DFT results

Crystal  Space group  System  Method  Result
LNO327  Cmcm, no. 63  (201) facet, top layer Ni, then La and 2 O  DFT (r2SCAN)  onset of empty surface states below the bulk CB edge 0.16 eV; direction-averaged surface stress (tensile positive) 0.2 N/m
La5 P2 Si2  Cmce, no. 64  (100) facet, top layer P, then 2 La  r²SCAN+rVV10  direction-averaged surface stress (tensile positive) 0.6 N/m
O4 Si1 V2  Pnma, no. 62  (110) facet, top layer 2 O, then SiO, O, V and 2 V  r²SCAN+U  specific surface energy 1.66 J/m²
Ge1 Sb2 Se4  R-3m, no. 166  (10-110) facet, top layer Se, then Sb  r²SCAN+rVV10  direction-averaged surface stress (tensile positive) 0.0 N/m